With r²SCAN, we obtain for a Ga atom (bonded to 5 O at 1.86 to 2.00 Å) in amorphous InGaZnO4 (defect-free, quenched sample 7) (remark: such values missed their lab check; a learned potential made the glass) a ⁷¹Ga NMR quadrupolar coupling parameter C_Q of 14.5 MHz and a quadrupolar asymmetry parameter ηQ of 0.67.